{"compound": "C4H6Cl10Ge4", "space_group": "P-1", "system": "on the lattice of C4H6Cl10Si4", "method": "HSE06+D3", "theoretical smallest direct gap [eV]": 5.378}